monoclinic ZrO2 (P21/c), interstitial N, charge -2, spin 1/2, about C1 symmetry, nucleus: O with 4 Zr at 2.09 to 2.87 Å, 2.42 Å from the atom with the most spin
functional: r²SCAN on HSE06 geometries
remark: this charge is never the stable one
CQ(¹⁷O): 1.72 MHz
site spin magnetisation (Voronoi-cell integration): 0.019 electrons

gaseous NF, name: nitrogen monofluoride
functional: ωB97X-D3(BJ)
d(N–F): 1.309 angstrom